DFT-PBEsol predicts that a (110)-oriented surface of GaNb2Rh (Pmmm) (4.6 Å film) has an electronic DOS in a window of about ±0.2 eV centered on the Fermi energy of 1.147 states/eV per atom.

DFT-PBEsol predicts that the (001) surface of rock-salt VC (Fm-3m) (6.2 Å film) has an electronic DOS in a window of about ±0.2 eV centered on the Fermi energy of 0.574 states/eV per atom.